Calculations on AgNO2 (Imm2) with r2SCAN+rVV10 yield a rate of change of the band gap with pressure of -106 meV/GPa, a computed V(dE_g/dV) of 3.94 eV, a computed volume deformation potential of the minimum direct band gap of 4.36 eV and a modulus of hydrostatic compression of 37.3 GPa.